Relaxed structures from a DFT study of one N atom on free-standing monolayer h-BN with a four-atom hole (one N and its three neighbours)

They can include metastable forms, forms that only their symmetry keeps from distorting, and reference structures, such as a clean host or a free molecule. Many lattices were held, and may come from another functional. Learned potentials proposed many of the starting structures, and made any amorphous part.

A sheet (33 B and 36 N atoms, net moment 3 μB), relaxed in r2SCAN+rVV10:
69
Lattice="14.9898 0 0 -7.4949 12.9816 0 0 0 14" pbc="T T F"
N 4.924 0.021 5.82
N 7.494 0.001 5.819
N 10.063 0.021 5.821
N 2.278 0.295 5.821
N 12.709 0.296 5.822
B 6.219 0.717 5.818
B 8.768 0.718 5.819
B 3.674 0.773 5.82
B 11.313 0.773 5.823
N 1.394 1.827 5.82
N 13.593 1.826 5.825
N 3.78 2.183 5.817
N 6.247 2.16 5.815
N 8.739 2.16 5.818
N 11.207 2.183 5.826
B -0.001 2.401 5.824
B 2.506 2.797 5.818
B 12.481 2.797 5.826
B 5.014 2.896 5.815
B 7.493 2.881 5.817
B 9.973 2.896 5.822
N -0.002 4.063 5.824
N 2.48 4.255 5.818
N 4.994 4.332 5.814
N 7.493 4.327 5.816
N 9.993 4.332 5.822
N 12.507 4.255 5.826
B -1.216 4.925 5.826
B 1.213 4.925 5.822
B 3.73 5.028 5.816
B 11.257 5.028 5.824
B 6.241 5.05 5.815
B 8.746 5.05 5.819
N -1.241 6.429 5.826
N 1.238 6.429 5.823
N 3.747 6.49 5.818
N 6.24 6.49 5.816
N 8.747 6.49 5.82
N 11.24 6.49 5.824
B -2.501 7.211 5.825
B -0.001 7.183 5.824
B 2.498 7.212 5.821
B 5.005 7.236 5.817
B 7.494 7.19 5.819
B 9.982 7.236 5.823
N 7.494 8.615 5.821
N -2.548 8.693 5.825
N -0.001 8.654 5.824
N 2.546 8.693 5.822
N 5.049 8.705 5.818
N 9.938 8.705 5.825
B -1.275 9.39 5.825
B 1.273 9.39 5.823
B 6.325 9.412 5.82
B 8.662 9.412 5.823
B -3.838 9.467 5.825
B 3.836 9.467 5.821
N -1.309 10.841 5.823
N 1.306 10.841 5.823
N -3.977 10.95 5.824
N 6.61 10.86 5.82
N 8.378 10.86 5.823
N 3.975 10.95 5.823
B -0.001 11.54 5.822
B -2.624 11.571 5.823
B 2.621 11.571 5.822
B -5.416 11.781 5.824
B 5.414 11.781 5.823
N -7.493 12.98 8.186

A sheet (33 B and 36 N atoms, net moment 1 μB), relaxed in r2SCAN+rVV10:
69
Lattice="14.9898 0 0 -7.4949 12.9816 0 0 0 14" pbc="T T F"
N 4.983 0.006 7.007
N 10.004 0.006 6.996
N 2.475 0.074 7.006
N 12.512 0.073 6.997
B 3.72 0.745 7.009
B 6.24 0.721 7.005
B 8.748 0.721 6.997
B 11.268 0.745 6.993
N 1.307 2.134 7.007
N 13.681 2.134 6.992
N 3.778 2.177 7.013
N 6.252 2.163 7.006
N 8.737 2.163 6.995
N 11.21 2.176 6.987
B -0.001 2.671 6.999
B 2.511 2.848 7.01
B 12.477 2.848 6.989
B 5.008 2.888 7.01
B 7.494 2.881 7
B 9.981 2.888 6.99
N -0.001 4.24 6.998
N 2.501 4.314 7.008
N 5.001 4.333 7.008
N 7.494 4.329 6.999
N 9.987 4.332 6.989
N 12.487 4.314 6.989
B -1.241 4.996 6.994
B 1.239 4.997 7.002
B 3.744 5.039 7.008
B 6.244 5.041 7.003
B 8.744 5.041 6.994
B 11.245 5.039 6.989
N -3.75 6.494 6.991
N -1.247 6.469 6.995
N 1.244 6.469 7
N 3.748 6.494 7.005
N 6.243 6.491 7.002
N 8.745 6.491 6.994
B -2.496 7.208 6.993
B -0.001 7.199 6.997
B 2.493 7.208 7.002
B 4.993 7.211 7.003
B 7.494 7.181 6.998
B 9.994 7.211 6.993
N 7.494 8.636 6.998
N -2.516 8.668 6.996
N -0.001 8.653 6.998
N 2.514 8.668 7.001
N 5.013 8.67 7.001
N 9.974 8.67 6.995
B 6.266 9.344 7
B 8.722 9.344 6.997
B -3.766 9.409 6.997
B -1.255 9.381 6.998
B 1.252 9.381 6.999
B 3.763 9.409 7
N -1.267 10.823 7
N 1.264 10.823 6.999
N 6.358 10.831 6.999
N 8.629 10.831 6.999
N -3.816 10.859 7
N 3.813 10.859 6.999
B -0.001 11.54 7
N 7.494 11.493 7
B -2.528 11.555 7.002
B 2.526 11.555 6.998
B -5.069 11.664 7.002
B 5.067 11.662 6.998
N -0.001 12.98 7
